* Sc6AsPS4 (Pmmm), 1 + 1 superlattice: PET-OMat-S (machine-learned potential) V/N 18.5 Å3/atom